DFT results

Within r²SCAN, niobium in an interstitial position (Nb$_{\mathrm{i}}$) in molybdenum disilicide (I4/mmm) (remark: not checked against measurements; may not be converged with the cell's size; it pushes an atom of Mo off its site) is found to have a heat of solution of Nb from bulk niobium of 7.17 eV.